| crystal | symmetry | case | theory | calculated lowest direct band-gap energy E_dir [eV] | measured |
|---|---|---|---|---|---|
| Sn2PbS3 | P-3m1 | (10-10) surface, 3.6 Å film | PBE | 0.566 | - |
| orthorhombic ordered Ge0.5Si0.5O2 | C2221, #20 | (110) face, film thickness 10.0 Å | PBE | 3.666 | - |
| orthorhombic ordered Sc0.5In0.5N | Pmmn, #59 | (010) face, film thickness 9.2 Å | PBE | 1.686 | - |
| cubic Ca2Si | - | (111) face, film thickness 12.4 Å | PBE | 0.756 | bulk Ca2Si (Pnma): band gap = 0.9 eV (298 K, from conductivity slope or optical absorption edge, not stated which) |